Computed values

Q: What does ωB97M-V//r2SCAN+rVV10 give for the reaction O-[C4H12NSi]* + Hf(NMe2)4 → O-Hf(NMe2)3* + [C4H12NSi]NMe2* (Hf(NMe2)4 = tetrakis(dimethylamido)hafnium) at a full inhibitor layer of bis(dimethylamino)dimethylsilane (bound by SiMe2(NMe2)2 + H* → SiC4H12N* + C2H7N; 2.3 per nm²) on hydroxylated monoclinic ZrO2 (-111) surface with a bridging OH density of 4.5 nm⁻² (1.33 nm² supercell) (remark: not checked against measurements; from a constrained structure, not a true saddle; the reference layer relaxed to a lower form)?
A: The transition-state energy referenced to the reactants at infinite separation is 2.96 eV and the activation barrier from the adsorbed state is 3.63 eV.

Q: What does LAK + Boltzmann transport with a constant mean free path give for Ca5Cu2Cd in I4/mcm, No. 140 (r2SCAN-optimized geometry) (remark: the same calculation in r2SCAN missed its lab check)?
A: The Hall carrier density at 295 K from the absolute value of the average Hall coefficient is 11.0 ×10²² cm⁻³ and the Hall mobility per nanometre of carrier mean free path (T = 295 K) is 0.282 cm2/V·s.

Q: What does scalar-relativistic PBE0 give for a neutral Mg atom interacting with a neutral Br atom in vacuum (lowest-energy state found, with respect to the isolated atoms) (remark: not checked against measurements)?
A: The interatomic potential at 2 Å is -1.922 eV and the interatomic potential at 2.2 Å is -2.750 eV.

Q: What does harmonic transition-state theory on optB88-vdW//rev-vdW-DF2 give for *SiHCl2 → *SiCl2 + *H over Ir(111) (remark: the same calculation in rev-vdW-DF2 missed its lab check on barriers; the saddle is mainly another motion than the bond's breaking)?
A: The log10 of the forward rate constant in s⁻¹ at 200 °C is 11.0, the log10 of the forward rate constant in s⁻¹ at 300 °C is 11.2, the log10 of the forward rate constant in s⁻¹ at 400 °C is 11.4 and the log10(k_rev/s⁻¹) at 300 °C, per site at unit coverages is 3.9.

Task: estimate the r2SCAN+rVV10 result for a gain peak (mostly the symmetric N-H stretch of hydrogen-bonded NH2 bonded to Al) in the infrared difference spectrum (after less before, reacting groups only, field normal to the surface, 20 cm-1 line width) of the step N-H* + Hf(NMe2)4 → N-Hf(NMe2)3* + HNMe2 on AlN(10-10), with one NH2 on each top Al and one H on each top N (0.9 nm² cell) (remark: not checked against measurements; noisy force constants; the product may have lower forms).
Answer: increase in IIR per cell, reported as one line of the same peak amplitude 2.5 km/mol

Q: What does r2SCAN on HSE06 geometries give for Co on Hf's site in monoclinic HfO2 in P21/c (charge +1, spin 1, about C1 symmetry, nucleus: O with 3 Hf at 2.04 to 2.17 Å, 4.01 Å from the atom with the most spin) (remark: a lower, rearranged state exists; the ground state is unsure)?
A: The nuclear quadrupole coupling constant of ¹⁷O is 1.14 MHz and the spin density integrated over the atom's Voronoi cell is 0.055 electrons.

Task: estimate the HSE06 on r2SCAN geometries result for an O atom (bonded to 1 In and 2 Zn; 3.00 Å from the defect) at an O vacancy holding one H (charge +1; as H on metal; the missing O was bonded to 2 Ga and 1 Zn; nearest metals Ga at 1.8 Å, Zn at 2.0 Å, Ga at 2.7 Å, Zn at 3.1 Å and Zn at 3.6 Å) in low-density non-crystalline InGaZnO4 (mass density 5.24 g/cm³) (remark: such values missed their lab check; a learned potential made the glass).
Answer: ¹⁷O quadrupolar coupling constant C_Q 5.02 MHz

Q: What does PBEsol ΔSCF on r2SCAN+rVV10 geometries give for a Cl atom (in C3H7Cl2Si; bonded to Si) of reacted Si(nPr)Cl3 (split into C3H7Cl2Si (on Cu) and Cl (on Cu)) on adsorbate-free Cu(111) (surface coverage 1.14 nm⁻²) (remark: not checked against measurements; other products may be lower)?
A: The core-level Cl 2p3/2 binding-energy shift (relative to Cl bonded to Si in gaseous Si(nPr)Cl3, after adding the adsorbate-free surface's work function) is -2.28 eV.

Q: What does optB88-vdW//rev-vdW-DF2 give for the reaction (EtCp)* + O* → cyclo[C(CH2CH3)CCHCHCH]* + OH* on Ru(10-15) (remark: not checked against measurements)?
A: The reaction energy with each species adsorbed separately is 0.27 eV.

Task: estimate the B2GP-PLYP-D3(BJ)//ωB97X-D3(BJ) result for the gas-phase dissociative ionization e⁻ + IrCl2 → IrCl⁺ + Cl + 2 e⁻ (remark: not checked against measurements).
Answer: thermodynamic energy threshold E_thr at 0 K 13.00 eV

Q: What does CCSD(T)//ωB97X-D3(BJ) give for gaseous MoO2F2 (name: difluorodioxomolybdenum) (remark: not checked against measurements)?
A: The vertical IE is 12.62 eV, the adiabatic ionization energy is 12.25 eV, the vertical electron affinity EA_v is 0.91 eV, the adiabatic electron affinity (AEA) is 2.02 eV and the E(neutral) − E(anion) at the anion's equilibrium geometry is 2.67 eV.

Task: estimate the r2SCAN on HSE06 geometries result for a native N interstitial (N_i) in β-Si3N4 in P63/m, No. 176 (charge -2, spin 1/2, about C1 symmetry, nucleus: Si with 5 N at 1.75 to 1.89 Å, 1.83 Å from the atom with the most spin) (remark: this charge is never the stable one).
Answer: spin density integrated over the atom's Voronoi cell 0.004 electrons

Task: estimate the PBEsol ΔSCF on HSE06 geometries result for an O atom (bonded to 2 Zn at 1.95 to 2.10 Å, 1 In at 2.12 Å and 1 Hf at 2.29 Å; 0.9 Å into the amorphous InGaZn4O7 from the interface) in a stack of amorphous HfO2 on amorphous InGaZn4O7 (remark: atoms' shifts narrowly missed their lab check; one small model of the interface).
Answer: O 1s chemical shift from the average binding energy in the bulk-like region of the amorphous InGaZn4O7 0.12 eV, initial-state O 1s core-level shift with respect to the average line position inside the a-InGaZn4O7 0.06 eV and final-state part of the O 1s CLS (vs. a-InGaZn4O7 interior mean) 0.06 eV

Q: What does r²SCAN give for an O atom (bonded to 4 Zn; 3.17 Å from the defect) at an O vacancy holding two H (charge +2; as one H on metal and a hydroxyl; the missing O was bonded to 2 Ga and 1 Zn; nearest metals Ga at 1.8 Å, Zn at 1.9 Å, Ga at 2.0 Å, Ga at 3.2 Å and Ga at 3.4 Å) in non-crystalline In–Ga–Zn oxide with [In]:[Ga]:[Zn] = 1:1:4 (remark: such values missed their lab check; a learned potential made the glass)?
A: The ¹⁷O quadrupolar coupling constant C_Q is -2.65 MHz and the quadrupole asymmetry parameter η is 0.45.

Q: What does CCSD(T)//ωB97X-D3(BJ) give for the gas-phase dissociation AlMe2(iPr) → AlMe2 + iPr (remark: not checked against measurements)?
A: The bond dissociation energy at 0 K is 3.11 eV.

Q: What does HSE06 on r2SCAN+rVV10 geometries give for Si-doped monoclinic ZrO2 (P21/c) with 6.25% of cation sites doped and uncompensated O vacancies on 3.12% of O sites (no applied stress, one SQS realization with cell contents Zr30Si2O62) (remark: not checked against measurements)?
A: The calculated Eg (counting any defect levels) is 1.8 eV.

Task: estimate the r2SCAN+rVV10 result for atomic F adsorbed on bare 4H-SiC(11-20) (coverage of 0.93 nm⁻²).
Answer: surface deformation energy 0.79 eV, interaction energy (E_int) of the distorted fragments, adsorbate and surface -6.28 eV, ΔEc,nl on adsorption (nonlocal dispersion term) -0.06 eV, change in zero-point vibrational energy on adsorption 0.07 eV and harmonic wavenumber of the highest-frequency adsorbate mode 897 cm⁻¹

Q: What does r2SCAN+rVV10 give for HCOOH on a suspended single layer of WSe2 (molecular adsorption, coverage 0.66 nm⁻²)?
A: The net Bader charge of the adsorbate is -0.03 e and the shift in the local vacuum level above the surface upon adsorption is -0.04 eV.

Q: What does LAK on r2SCAN geometries give for an O atom (bonded to 1 Ga and 3 Zn; 3.84 Å from the defect) at interstitial H (charge -1; as H on metal; nearest metals Zn at 1.7 Å, Zn at 1.8 Å, Ga at 2.2 Å, Zn at 2.9 Å and Zn at 3.1 Å) in non-crystalline In–Ga–Zn oxide with [In]:[Ga]:[Zn] = 1:1:2 (remark: such values missed their lab check; a learned potential made the glass; usually not the lowest form at this charge; includes a lasting rearrangement of the glass)?
A: The ¹⁷O quadrupolar coupling constant C_Q is 2.04 MHz.

Task: estimate the RPBE//r2SCAN+rVV10 result for the reaction Al(NMe2)* + F* + Ga(NMe2)3(g) → Al(NMe2)2* + GaF(NMe2)2(g) at a top Al atom (originally bonded to 4 F and 2 O) on amorphous AlOF (a-AlOF) (restructured surface, 1.39 nm² supercell) (remark: not checked against measurements; one site of one small amorphous model).
Answer: reaction energy for uptake of the ligand 0.41 eV

Q: What does CCSD(T)//ωB97X-D3(BJ) give for the gas-phase ion-pair formation e⁻ + LaBr → La⁺ + Br⁻ + e⁻ (remark: not checked against measurements; a ground state's spin is unsure; an atom's spin-orbit lowering may be too small)?
A: The thermodynamic energy threshold E_thr at 0 K is 6.75 eV.

Q: What does r²SCAN give for H bound to the V vacancy in V2AlC in P63/mmc, No. 194 (H adjacent to 3 V, after one Al hops from its regular site into the V vacancy)?
A: The QTAIM atomic charge q(H) is -0.53 e and the Bader atomic volume of hydrogen is 6.4 Å^3.

Q: What does r²SCAN give for the Σ5 (210)[001] symmetric tilt CSL boundary in L1₂ Al3Sc with Al substituted by Cl (area per solute atom of 1.12 nm²) (remark: not checked against measurements)?
A: The Rice-Wang strengthening energy per solute atom (positive = strengthening, negative = embrittling), solute in its most stable site on either fracture surface is -3.02 eV, the work of separation with solute minus that without, per area (solute at the most stable site of either fracture surface) is -0.43 J/m² and the energy to transfer the solute from a substitutional site in bulk Al3Sc to its most stable site on either fracture surface is -4.54 eV.

Task: estimate the PBE0-D3(BJ) on r2SCAN+rVV10 geometries result for the reaction Si-CH3 + H2 → Si-H + CH4 of one molecule with one Si-CH3 bond in organosilicate glass (SiCOH) with one methyl group to three Si (modelled as Si30C10O55H30) (at one 1.84 Å bond picked as typical, with the attacked Si bonded to 3 O and 1 C, and the leaving C to 3 H and 1 Si at angles of 111°, 111° and 111° to the bond) (remark: the same calculation in r2SCAN+rVV10 missed its lab check on reaction energies; the glass is a bond-switching model).
Answer: ΔEr (free gas + empty glass → reacted glass + free gaseous byproduct, < 0 if favorable) 0.01 eV

Task: estimate the r²SCAN result for Ir-site Co at the [1-10] symmetric tilt Σ3 (112) grain boundary in CsCl-type IrAl (area per solute atom of 0.88 nm²) (remark: not checked against measurements).
Answer: minimum segregation energy over all sites, relative to a substitutional site in bulk IrAl (negative if bound) -0.06 eV

Task: estimate the transition-state theory on r2SCAN+rVV10 result for one He atom in low-density SiO2 glass (at one cell's limiting aperture, a ring window of 9 Si and 9 O atoms, centered 2.86 Å from the closest atom of the undeformed glass, nearest contact He–O 2.88 Å) (remark: not checked against measurements; the glass is a bond-switching model; may be far too high, as there is hardly a barrier; uncertain by an order of magnitude or more; a real film may be far more permeable).
Answer: log10 P at 25 °C for that cell (dilute-gas permeability P in mol/(m·s·Pa)) -12.4, log10 P at 200 °C for that cell (dilute-gas permeability P in mol/(m·s·Pa)) -12.4, log10 P at 400 °C for that cell (dilute-gas permeability P in mol/(m·s·Pa)) -12.3 and log10 P at 900 °C for that cell (dilute-gas permeability P in mol/(m·s·Pa)) -12.3

Q: What does rev-vdW-DF2 give for SiC/CoSi(100) with mixed Co/Si termination?
A: The d(C_ads–Si_surf), shortest is 1.80 Å, the d(C_ads–Co_surf), shortest is 2.10 Å, the d(Si_ads–Co_surf), shortest is 2.25 Å, the shortest silicon-silicon bond from adsorbate to surface is 2.70 Å and the intramolecular C–Si bond length of the adsorbed species is 1.86 Å.

Q: What does harmonic transition-state theory on rev-vdW-DF2 give for dissociation of adsorbed cyclo[C(CH2CH3)CH2CH2CH2CH2] into cyclo[C(CH2CH3)CH2CH2CH2CH]* and H* on Rh(211) (remark: this method missed its lab check on barriers)?
A: The log10 of the forward rate constant in s⁻¹ at 200 °C is 13.0, the log10 of the forward rate constant in s⁻¹ at 300 °C is 13.1, the log10 of the forward rate constant in s⁻¹ at 400 °C is 13.1 and the log10(k_rev/s⁻¹) at 300 °C, per site at unit coverages is 6.3.

Task: estimate the r2SCAN+rVV10 result for a Cl atom (in Cl2Si; bonded to Si; one of 2 alike) of reacted SiCl4 (split into Cl2Si (on O) and 2 × Cl (on Al)) on bare a-Al2O3 (surface coverage 0.90 nm⁻²) (remark: one small patch, and a learned potential made the glass; other products may be lower).
Answer: bond length d(Cl-Si) 2.01 Å and vertical offset Δz from the highest non-H atom of the pre-adsorption surface 2.4 Å

Q: What does ωB97X-D3(BJ) give for gaseous Mo(C6H6)(CO)2⁻ (doublet, anion of: (benzene)dicarbonylmolybdenum)?
A: The Mo Hirshfeld charge is 0.19 e, the Hirshfeld charge on the benzene ligand is -0.53 e, the Hirshfeld charge q(CO) of each carbonyl ligand is -0.33 e, the spin population (Hirshfeld) of the molybdenum atom is 0.51, the Hirshfeld spin population on the benzene ligand is 0.13 and the Hirshfeld spin per CO is 0.18.

Task: estimate the r2SCAN+rVV10 result for the etch step *Ni + *OH + HCl(g) → *Ni-Cl + H2O(g) (HCl turning OH into H2O; once the site has reacted with 1 HCl) on pristine NiO(100) surface (1.38 nm² surface cell) (remark: no Hubbard U).
Answer: d_Ni-Cl (new bond, product) 2.26 Å

Task: estimate the a collision-limit estimate on PBE0-D3(BJ) result for the gas-phase reaction SiH2F2 → SiH2F + F (remark: not checked against measurements).
Answer: maximum possible log10 k∞ at 200 °C, k∞ in s⁻¹ -52.5, maximum possible log10 k∞ at 300 °C, k∞ in s⁻¹ -40.3 and maximum possible log10 k∞ at 400 °C, k∞ in s⁻¹ -31.7